## Li$_7$Sn$_2$ (Cmmm, No. 65), (100)-oriented surface, d$_{slab}$ = 9.7 Å
PET-MAD-S 1.6 (machine-learned potential) results
surface energy: 0.59 J/m²

## ZnSiO$_3$ (zinc metasilicate) (C2/m, No. 12), (100)-oriented surface, d$_{slab}$ = 11.8 Å
LDA results
electron affinity: 5.05 eV

## Pb$_3$S$_2$Se (P$\bar{3}$m1, No. 164)
WC results
calculated smallest direct gap: 0.176 eV

## γ-lithium aluminium oxide, (001)-oriented surface, d$_{slab}$ = 4.7 Å
WC results
ionization potential: 6.08 eV

## Sc (scandium), (111) surface slab, film thickness ~8 Å
r²SCAN results
lattice constant a: 3.289 Å
mean distance to the nearest neighbour: 3.253 Å
height between the outermost atoms: 5.284 Å

## MgHfN$_2$ (I$\bar{4}$2d, No. 122)
PET-OMAD-S (machine-learned potential) results
energy of formation: -1.38 eV per atom

## FeB-type TiSi (Pnma), (100) surface, 6.5 Å film
GGA-PBEsol results
remark: doubtful
density of states within about 0.2 eV of the Fermi level: 0.553 states/eV per atom

## rhombohedral perovskite lanthanum aluminium oxide, neutral antisite lanthanum on the aluminum sublattice, 40-atom host supercell, chemical potentials taken from the elemental phases
PBEsol+D3(BJ) results
remark: doubtful: it includes the strain energy of another functional's geometry
defect formation energy: 4.92 eV